Computed values

[r2SCAN+rVV10] BiSI (F-43m, cubic): theoretical density = 5.55 g/cm³, formation energy ΔEcp relative to the most competing phases = 38 meV/atom, atomisation energy per atom = 2.82 eV per atom [experiment: BiSI (Pnma): density 6.87 g/cm³ (298 K, X-ray)]
[r2SCAN] LuZn5 (P6/mmm): K0 = 96 GPa
[r2SCAN+U] NaMn2F7 (C2/c): heat of formation = -2.83 eV per atom
[a test of r2SCAN+U's magnetic order (no splitting calculated)] KTiF3 (C2/m, monoclinic): mean AM spin splitting at the HSE06 level = 0.000 eV
[r2SCAN] Na3MgNbO5 (P-1, triclinic): average volume per atom = 11.3 Å³ per atom
[r2SCAN+U fit to orders] Fe3CrO6 (R3), transition: Curie: paramagnetic Curie temperature θp by total-energy mapping of magnetic orders = -827 K, magnon bandwidth W from a fit to the energies of magnetic configurations = 99 meV, spin stiffness D (fit to magnetic orderings) = 1509 meV Å²
[QSGW with the vertex] CaBe2N2 (I4/mcm, tetragonal): quasiparticle band gap from QSGW including vertex corrections = 4.84 eV, lowest direct QP bandgap (QSGW incl. vertex correction) = 4.97 eV
[r2SCAN] U2TaWN6 (C2/m, monoclinic): maximum on-site magnetic moment = 1.29 Bohr magnetons, saturation magnetization = 0.00 T, absolute DOS spin polarization at EF = 0.0 %, energy of the lowest non-ferromagnetic order relative to the ferromagnetic state = -13 meV per magnetic atom
[r2SCAN] K2Ag2F9 (Cm): theoretical density = 3.66 g/cm³, formation energy ΔEcp relative to the most competing phases = 58 meV/atom, atomisation energy per atom = 2.92 eV per atom
[r2SCAN+rVV10] KBe4P3 (P4/mmm, tetragonal): heat of formation = -0.48 eV per atom
[HSE06] monoclinic PbGeO3: calculated minimum direct band gap = 3.94 eV
[PBE] SrCu2Si2 (I4/mmm, tetragonal): heat of formation = -0.36 eV per atom
[PBEsol+U+V (U and V by linear response)] NiMn2VO6 (P1), element: V: largest magnetic moment on any atom calculated with PBEsol+U+V = 4.01 Bohr magnetons
[a test of r2SCAN+U's magnetic order (no splitting calculated)] Ba2CoUO6 (Fm-3m, cubic): mean AM spin splitting at the HSE06 level = 0.000 eV
[r2SCAN] CsRu(PO4)2 (P-3c1): magnetization M = 0.00 Bohr magnetons per atom
[r2SCAN+rVV10] Li3NiMn4O8 (R-3m, rhombohedral): theoretical density = 4.82 g/cm³, atomisation energy per atom = 4.90 eV per atom